Calculated properties

According to DFT (r2SCAN), an O atom (bonded to 1 In, 1 Ga and 1 Zn; 2.31 Å from the defect) at interstitial H (charge +1; as a hydroxyl; nearest metals Zn at 2.4 Å, Ga at 2.5 Å, Ga at 2.6 Å, In at 2.8 Å and In at 3.0 Å) in reduced-density amorphous InGaZnO4 (ρ = 4.75 g cm⁻³) (remark: not checked against measurements; a learned potential made the glass; includes a lasting rearrangement of the glass; without the cell's charged background, about 0.2 eV higher per unit of positive charge; with the core hole its sign may differ) has an initial-state oxygen 1s core-electron binding energy minus its mean value in the film without defects of -0.13 eV and an O 1s binding energy shift in the initial-state approximation, relative to the same atom without the defect of 0.19 eV.